BaCo2Cl6 in No. 15 by r2SCAN+U+rVV10 => atomic volume 27.4 Å^3/atom
Gd2Re3Si5 in No. 128 by r²SCAN => modulus of the Gd atomic spin moment with SO coupling 7.01 μB
ordered Hf0.75Zr0.25 in No. 44 by r²SCAN => Im ε_inter at ħω = 0.5 eV 15, Im ε_inter at ħω = 0.75 eV 37, Im ε_inter at ħω = 1 eV 45, Im ε_inter at ħω = 1.25 eV 30, Im ε_inter at ħω = 1.5 eV 26, Im ε_inter at ħω = 2 eV 30
LaMg4Cu2 in No. 65 by r²SCAN => EFG tensor eigenvalue V_zz for La 6.73 ×10²¹ V/m², asymmetry parameter η of the La EFG tensor 0.04, size of the La NMR quadrupolar coupling C_Q 33.5 MHz, La NQR frequency ν_NQR (highest line) 7.18 MHz, EFG tensor eigenvalue V_zz for Cu -2.46 ×10²¹ V/m², asymmetry parameter η of the Cu EFG tensor 0.09
GdAu in No. 221 by r²SCAN => orbital-resolved DOS at E_F for Gd 5d (eV⁻¹ per Gd atom) 0.65, orbital-resolved DOS at E_F for Gd 4f (eV⁻¹ per Gd atom) 0.048, orbital-resolved DOS at E_F for Au 5d (eV⁻¹ per Au atom) 0.076
Mg(O2)F2 in No. 12 by r2SCAN+rVV10 => size of the O NMR quadrupolar coupling C_Q 8.85 MHz, O NQR frequency ν_NQR (highest line) 2.66 MHz, EFG tensor eigenvalue V_zz for F -3.18 ×10²¹ V/m², asymmetry parameter η of the F EFG tensor 0.06
Hf5ZrAl3 in P63/mcm by r²SCAN => ρλ product along the least favorable axis 17.5 ×10⁻¹⁶ Ω m²
LaGeSe3 in No. 14 by r2SCAN+rVV10 => E above hull 2 meV per atom, E_coh 4.62 eV/atom, density 5.61 g cm⁻³
Ti2AuO in No. 63 by r²SCAN => plasma frequency 2.93 eV, rms Fermi velocity ⟨v_F²⟩^(1/2) 2.65 ×10⁵ m/s, product of resistivity and mean free path 17.0 ×10⁻¹⁶ Ω m², ω_p,min 1.68 eV, ω_p,max 3.55 eV, ρλ product along the best axis 12.2 ×10⁻¹⁶ Ω m²
Cs2RbKV2O7 in No. 12 by r²SCAN => size of the Rb NMR quadrupolar coupling C_Q 7.08 MHz, Rb NQR frequency ν_NQR (highest line) 3.81 MHz, EFG tensor eigenvalue V_zz for K 3.60 ×10²¹ V/m², asymmetry parameter η of the K EFG tensor 0.37, size of the K NMR quadrupolar coupling C_Q 5.24 MHz, K NQR frequency ν_NQR (highest line) 2.68 MHz
SrMn2Cl6 in No. 162 by r2SCAN+U+rVV10 => occupation n_3d per Mn atom 5.2, occupied Mn 3d band center relative to the valence band maximum -2.71 eV, occupation n_3p per Cl atom 5.7, occupied Cl 3p band center relative to the valence band maximum -2.35 eV
La(CN2)F in No. 11 by HSE06 => calculated band gap E_g 4.19 eV
Sr7SnN6 in No. 60 by r²SCAN => occupation n_5s per Sn atom 1.0, occupied Sn 5s band center relative to the valence band maximum -7.79 eV, occupation n_5p per Sn atom 1.3, occupied Sn 5p band center relative to the valence band maximum -2.66 eV, occupation n_2p per N atom 4.7, occupied N 2p band center relative to the valence band maximum -0.99 eV
BaPdAl2 in No. 63 by r²SCAN => plasma frequency 3.82 eV, rms Fermi velocity ⟨v_F²⟩^(1/2) 5.25 ×10⁵ m/s, product of resistivity and mean free path 18.7 ×10⁻¹⁶ Ω m², ω_p,min 2.85 eV, ω_p,max 4.24 eV, ρλ product along the best axis 16.3 ×10⁻¹⁶ Ω m²
Cu14ZnGa in Amm2 by r²SCAN => minimum Cu–Cu interatomic distance 2.52 Å, shortest Cu–Ga bond length 2.54 Å, shortest Cu–Zn bond length 2.54 Å
KNaPa2S5 in I4/mcm by r²SCAN => atomic volume 24.5 Å^3/atom
K2TiSe3 in No. 15 by r2SCAN+rVV10 => m_h* (∥ c) 0.28 m₀, m_h* (∥ b) 3.6 m₀, m_h* (⊥ bc plane) 21 m₀
Sc6PS5 in C2/m by r²SCAN => Im ε_inter at ħω = 3 eV 1.1, Im ε_inter at ħω = 5 eV 6.2
Mn2RhSe4 in No. 8 by r²SCAN => bulk modulus B_0 59 GPa
Fr2Sb3 in Fmmm by r2SCAN with spin–orbit coupling => spin splitting ΔE_VB 0.00 meV, VB spin-splitting coefficient α 0.00 eV Å, conduction-band spin splitting Δ_c 0.00 meV, spin-splitting parameter α of the conduction band 0.00 eV Å
α-AgF2 in Pbca by r²SCAN => electron effective mass along b 0.92 m₀, electron effective mass along [100] 9.2 m₀, c-axis electron effective mass 10 m₀
AgInSn in No. 1 by r²SCAN => ρλ product along the least favorable axis 20.3 ×10⁻¹⁶ Ω m²
Ti5PdZn2 in I4/mmm by r²SCAN => average volume of titanium atoms by Bader partitioning 13.0 Å3, average volume of palladium atoms by Bader partitioning 25.5 Å3, average volume of zinc atoms by Bader partitioning 18.3 Å3
Na2Pb3PuS6 in No. 12 by r2SCAN+rVV10 => electron DOS mass m_de 9.6 m₀, CB effective density of states at 300 K 7.4e+20 cm^-3, separation between the lowest conduction band and the next one of the same spin 0.16 eV, valence-band hole effective mass 0.85 m₀, valence-band density-of-states effective mass 1.4 m₀, effective density of states in the valence band at 300 K 4e+19 cm^-3